{"formula": "Fe3 Mn13", "sg": "Amm2, #38", "xc": "SevenNet-0 (machine-learned potential)", "volume [Å³/atom]": 10.7}